Simulation summary

| Compound | Space group | System | Method | Remark | Result |
|---|---|---|---|---|---|
| NiAs-type AuSn | - | r²SCAN geometry | r2SCAN meta-GGA | - | Sharvin conductance per unit area through the (0001) plane 0.678 ×10¹⁵ S/m²; Sharvin conductance per unit area through the (10-10) plane 0.698 ×10¹⁵ S/m²; Sharvin conductance per unit area through the (11-20) plane 0.711 ×10¹⁵ S/m²; Sharvin conductance per unit area through the (10-11) plane 0.671 ×10¹⁵ S/m² |
| TiN(111)/a-HfO2/TiN(111) stack with 5.2 excess O nm⁻² and an interstitial H | - | N = 8.6×10¹³ cm⁻², 0.9 Å from the electrode's outermost plane at interface 1 | DFT (PBEsol) | one site in one model; includes a wider rearrangement of the stack; not checked against measurements | formation energy with E_F at the electrode Fermi level, relative to H2 molecules -0.67 eV |
| gas-phase conversion of Rh(CH2CHCH2)(CO)2 to Rh(NH2NH)(CO)2 via protonolysis by N2H4 with release of CH3CHCH2 | - | - | CCSD(T)//ωB97X-D3(BJ) | the same calculation in ωB97M-V missed its lab check on transition metals' reaction enthalpies | molar reaction enthalpy Δ_rH at T = 298 K 19.9 kJ mol⁻¹ |
| Al-terminated C15 Al2Y(111) with a flat, clean surface | - | termination with the outermost layer 1.70 Å above the (Y) layer beneath it, primitive surface unit cell | PBEsol + Boltzmann transport | the same calculation in r2SCAN missed its lab check on pure metals | surface diffuseness 1 − p (0 = fully specular) 0.510; (ρ − ρ_bulk)·d per surface of a thick film 15.87 μΩ cm nm; fraction of drift momentum lost in electron scattering, 1 - p, before relaxation (0 if specular) 0.505; (ρ_film − ρ_0)·t/2 for a thick film with two identical, totally diffuse surfaces 31.09 μΩ cm nm |
| Gd in place of Hf at the 180° domain wall on (010) in polar orthorhombic (Pca21) HfO2 | - | with the tetragonal pattern kept and the polar layers in register, charge -1, defect at (0, 0, 0) of the non-polar parent's cell, one defect per 53 Å² of wall | r²SCAN+rVV10 | not checked against measurements; uncorrected for its images' field, which can attract the wall | energy of attraction between the defect and the domain wall (negative if they repel) 0.066 eV; absolute domain-to-domain energy difference of the defect 0.001 eV |
| gaseous pivalic acid (tBuCOOH) | - | O atom (bonded to H and C), isolated-molecule calculation | RPBE ΔSCF on r²SCAN+rVV10 geometries | - | O 1s BE (vs. E_vac, one-point calibration to experiment) 539.68 eV; ΔBE(O 1s) vs. gas-phase H2O (reference O bonded to 2 H) -0.22 eV |
| alpha-Al2O3 | R-3c | vacancy of O next to interstitial H, charge -1, C1 symmetry, atom: the defect's H, with 2 Al as neighbours | r2SCAN meta-GGA | - | Einstein frequency along the stiffest axis (all other atoms fixed) 2217 cm^-1; second-highest vibrational wavenumber from the single-atom partial Hessian (all other atoms frozen) 1214 cm^-1; single-atom vibrational frequency in the softest direction with all other atoms frozen 885 cm^-1 |
| thermal ALD of Ir on Ir(111) from Ir(CH2CHCH2)3, then CH3CH2I, then H2 | - | doses: 10 Pa for 2 s then 100 Pa for 10 s then 100 Pa for 10 s, with 5 s purges | a mean-field microkinetic model on optB88-vdW//rev-vdW-DF2 (worse than guessing on published processes) | this model missed its lab check; the precursor already loosens a ligand as it lands; the model has no sink for the precursor's carbon, so any that stays limits growth; self-limited growth, with solid C favoured | net number of Ir atoms deposited per unit area per cycle at 100 °C 0.18 atoms/nm²; net number of Ir atoms deposited per unit area per cycle at 200 °C 0.72 atoms/nm²; net number of Ir atoms deposited per unit area per cycle at 300 °C 1.1 atoms/nm² |
| anatase TiO2(001) bearing 4.7 terminal OH groups per nm², after uptake of 0.8 HF per nm² | - | in-plane supercell area: 1.28 nm2 | RPBE//r²SCAN+rVV10 | a rebuilt layer, which a real surface needn't reach | vacuum level offset between the modified and unmodified surfaces (modified minus unmodified), referenced to the bulk-like region of the slab -0.16 eV |
| free pair of neutral phosphorus and antimony atoms | - | ΔE = E_pair − ΣE_atom, lowest electronic state identified | scalar-relativistic ωB97M-V | not checked against measurements | interatomic potential at 0.7 Å 508.6 eV; interatomic potential at 0.8 Å 308.6 eV; interatomic potential at 0.9 Å 193.0 eV; interatomic potential at 1 Å 125.1 eV; interatomic potential at 1.1 Å 83.06 eV; interatomic potential at 1.2 Å 55.55 eV |
| gaseous SiO(OH)2 | - | name: dihydroxooxosilicon | B2GP-PLYP-D3(BJ)//ωB97X-D3(BJ) | not checked against measurements | vertical IP 11.09 eV; IE_ad 10.42 eV; adiabatic electron affinity EA_ad 0.55 eV; vertical photodetachment energy of the anion 1.78 eV |
| the gas-phase dissociative electron attachment e⁻ + SnHMe → SnH + CH3⁻ | - | - | PBE0-D3(BJ)//ωB97X-D3(BJ) | not checked against measurements | thermodynamic threshold (T = 0 K) 2.33 eV |